| compound | space group | method | result |
|---|---|---|---|
| Ca2TeBr2 | P-3m1 | HSE06+D3 | calculated band gap 3.33 eV |
| Al6Si6B7N7Se6 | P3 | HSE06 | calculated band gap 2.01 eV |
| Ir2PtCs2Te6 | P-31m | r2SCAN+rVV10 | bulk modulus K 41 GPa |
| SnTl2I6 | Fm-3m | r2SCAN | ρ_calc 5.72 g cm⁻³; formation energy ΔEcp relative to the most competing phases 51 meV atom⁻¹; cohesive energy per atom 2.18 eV/atom |